DFT results

With HSE06, we obtain for the (001) face of α-AgVO₃ (10.6 Å slab) an ionization potential (IP) of 7.8 eV. With HSE06, we obtain for the (112̄0) face of KRhSe₂ (R3̄m) (9.6 Å slab) an ionization potential (IP) of 4.1 eV. Calculations on the (112̄0) face of CsSnSbBr₆ (P312) (7.4 Å slab) with vdW-DF-cx yield an ionization potential (IP) of 6.4 eV. With r2SCAN, we obtain for the (110) face of Ca₂Ge₃O₈ (C2/m) (10.3 Å slab) an ionization potential (IP) of 6.9 eV. Calculations on an atomically thin sheet of Hf₂ZrS₂Se₄ with rVV10 yield an ionization potential (IP) of 5.9 eV. With HSE12, we obtain for the (100) face of MgHg₂S₃ (Cmc2₁) (18.4 Å slab) an ionization potential (IP) of 6.7 eV. Calculations on an atomically thin sheet of SbSeCl (C2/m) (2L) with r2SCAN+D3(BJ) yield an ionization potential (IP) of 6.1 eV. With r2SCAN+D3(BJ)-ATM, we obtain for an atomically thin sheet of CuI an ionization potential (IP) of 4.9 eV. With EV93, we obtain for the (110) face of Fr₂NiCl₆ (Fm3̄m) (10.9 Å slab) an ionization potential (IP) of 6.3 eV. Calculations on a film, in (100) orientation, of K₂CdSiTe₄ (thickness ≈ 13 Å, indices referred to the ordered cell, S substituted for the outermost Te) with HSE12s yield an ionization potential (IP) of 5.7 eV. Calculations on the (010) surface of Sn2GeSi (Pm) (6.4 Å film, hydrogen-capped) with r2SCAN yield an ionization potential (IP) of 5.1 eV. Calculations on the (100) face of KLiCrO₄ (I4̄) (13.8 Å slab) with r2SCAN+rVV10 yield an ionization potential (IP) of 6.8 eV.